{"formula": "Cu3Sn", "sg": "P63/mmc, hexagonal", "case": "+0.75% shear strain between [1-100] and [11-20]", "xc": "r²SCAN+rVV10", "E_strain [meV per atom]": 0.036, "shear component of the stress tensor [GPa]": 0.142}
{"formula": "B2Al4AsSb5", "sg": "P3m1, trigonal", "case": "+6.75% shear strain between [0001] and [1-100]", "xc": "GGA-PBEsol", "E_strain [meV per atom]": 10.29, "shear component of the stress tensor [GPa]": 1.961}
{"formula": "Sr2Ca4TeSe5", "sg": "C2, monoclinic", "case": "+3.38% shear strain between [100] and [010]", "xc": "vdW-DF-C09", "E_strain [meV per atom]": 3.172, "shear component of the stress tensor [GPa]": 1.075}
{"formula": "ZrP2O6F2", "sg": "P-3m1, trigonal", "case": "+3% biaxial strain in the (0001) plane", "xc": "rVV10", "E_strain [meV per atom]": 13.56, "mean biaxial stress (tension positive) [GPa]": 5.393}
{"formula": "w-BN", "sg": "P63mc, hexagonal", "case": "-4.5% uniaxial strain along [11-20]", "xc": "non-SCC DFTB (tight binding)", "E_strain [meV per atom]": 31.65, "uniaxial tensile stress (negative in compression) [GPa]": -37.76}
{"formula": "CsBeBrCl2", "sg": "Cc, monoclinic", "case": "-1.2% uniaxial strain along [100]", "xc": "PET-OMat-S (machine-learned potential)", "E_strain [meV per atom]": 0.199, "uniaxial tensile stress (negative in compression) [GPa]": -0.163}
{"formula": "In5AlP4As2", "sg": "P3m1, trigonal", "case": "+2.4% biaxial strain in the (0001) plane, other dimensions held", "xc": "r2SCAN meta-GGA", "E_strain [meV per atom]": 14.35, "mean biaxial stress (tension positive) [GPa]": 3.531}
{"formula": "In6NP2As3", "sg": "P3m1, trigonal", "case": "-2% biaxial strain in the (0001) plane", "xc": "GGA-PBEsol", "E_strain [meV per atom]": 7.869, "mean biaxial stress (tension positive) [GPa]": -2.599}